DFT results

According to r2SCAN molecular dynamics, one impact of a neutral 25 eV Ar atom on clean Ru(0001) (incident along the normal, on a line that passes 1.49 Å from Ru at the top and 1.54 Å from Ru at the top, slab at 0 K, depths below the host's highest atom, negative above it) (remark: one trajectory, not a mean) has a slab KE at t = 1.2 fs of 0.00 eV, a slab KE at t = 7.1 fs of 0.00 eV, a slab KE at t = 13 fs of 0.00 eV, a slab KE at t = 19 fs of 0.01 eV, a slab KE at t = 25.4 fs of 0.15 eV and a slab KE at t = 31.9 fs of 1.72 eV. According to r2SCAN molecular dynamics, one impact of a neutral 25 eV Kr atom on amorphous SiO2 with 4.1 Si-CH3 per nm² (incident along the normal, aimed at a point 0.1 Å from the highest Si atom, on a line that passes 1.28 Å from H 1.7 Å above the top and 1.40 Å from C 0.8 Å above the top, slab at 0 K, depths below the host's highest atom, negative above it) (remark: the total energy wasn't well conserved; one trajectory, not a mean; a learned potential made the glass) has a slab KE at t = 343.4 fs of 8.95 eV. According to r2SCAN molecular dynamics, one impact of a neutral 25 eV Xe atom on clean W(110) (incident along the normal, on a line that passes 0.87 Å from W at the top and 0.84 Å from W 2.1 Å below the top, slab at 0 K, depths below the host's highest atom, negative above it) (remark: one trajectory, not a mean) has a slab KE at t = 1.3 fs of 0.00 eV, a slab KE at t = 11.6 fs of 0.00 eV, a slab KE at t = 22.3 fs of 0.00 eV, a slab KE at t = 33 fs of 0.00 eV, a slab KE at t = 44.1 fs of 0.09 eV and a slab KE at t = 54.8 fs of 3.48 eV.